Calculated properties

With HSE03, we obtain for a neutral Ga vacancy defect (v_Ga) (site 3 of 5) in ordered GaAs0.8Sb0.2 (space group Cm) (simulation box of 30 atoms) (remark: doubtful: the step to a band edge, which was taken from another method's bands, may not hold here) a theoretical energy separation between the highest filled and lowest empty states of 0.000 eV.